| crystal | symmetry | system | method | remark | result |
|---|---|---|---|---|---|
| W<sub>2</sub>FeB<sub>2</sub> | P4/mbm | uniaxially strained by +0.5% along [001] | DFT-PBEsol | - | average strain perpendicular to the loading direction -0.174 % |
| CO<sub>2</sub> | R-3m | under 0.5 GPa | DD-PBE0 | - | extinction coefficient at 589 nm 0.000; extinction coefficient at 193 nm 0.000 |
| Li<sub>2</sub>CdGeTe<sub>4</sub> | I-42m | - | DFT (LDA) | doubtful: it includes the strain energy of another functional's geometry | formation enthalpy -0.4 eV atom⁻¹ |
| fcc Al | - | - | WC | - | mean density of states in a window of roughly ±0.2 eV centred on E<sub>F</sub> 0.387 states/eV per atom; Fermi velocity averaged over the Fermi surface 14.91 10⁵ m/s |
| TaV2MoO6 | R3 | - | DFT-PBEsol | - | mean density of states in a window of roughly ±0.2 eV centred on E<sub>F</sub> 0.369 states/eV per atom; spin polarization around the Fermi energy 68.28 %; maximum local spin moment 1.336 μ_B |
| TiAl6 | C2/m | - | EAM (force field) | - | modulus of rigidity (Hill average) 21.78 GPa; isotropic Young's modulus in the Voigt–Reuss–Hill (VRH) scheme 58.48 GPa; ν<sub>H</sub> 0.343; longitudinal wave speed c<sub>L</sub> in a polycrystal 5.558 km/s; polycrystalline transverse sound velocity 2.720 km/s; Θ<sub>D</sub> (elastic) 354.4 K |
| PtCu3Al6 | P3m1 | +1.2% biaxial strain in the (0001) plane | BEEF-vdW | - | mean density of states in a window of roughly ±0.2 eV centred on E<sub>F</sub> 0.309 states/eV per atom; strain energy per atom 3.081 meV/atom; average in-plane normal stress (+ tensile, − compressive) 2.570 GPa |
| ZnGeTe | P3m1 | - | rVV10 | - | average volume per atom 25 A^3/atom |